Simulation summary

Q: What does r2SCAN+rVV10 give for orthorhombic LiMg2InTe4 (No. 31)?
A: The total magnetic moment per atom is 0.00 Bohr magnetons per atom.

Task: estimate the DFT (PBE) result for cubic BaEuAuAs (No. 216).
Answer: total magnetic moment per atom 1.75 Bohr magnetons per atom